DFT results

| Crystal | Space group | Functional | Result |
|---|---|---|---|
| Mg2InCr3S8 | R-3m | r2SCAN | formation energy per atom -1.18 eV per atom |
| CrHf6As2 | P-62m, no. 189 | r2SCAN | magnetic moment per atom 0.00 μB/atom |
| Cu3Mg9Y | C2/m, no. 12 | r2SCAN | maximum ρλ over the transport axes 15.0 ×10⁻¹⁶ Ω m² |
| Ni7Ba2F18 | P-1, no. 2 | r2SCAN+U | second-order elastic constant C24 -7.4 GPa; second-order elastic constant C25 -1.0 GPa; second-order elastic constant C26 -6.0 GPa; second-order elastic constant C34 1.9 GPa; second-order elastic constant C35 -6.2 GPa; second-order elastic constant C36 1.1 GPa |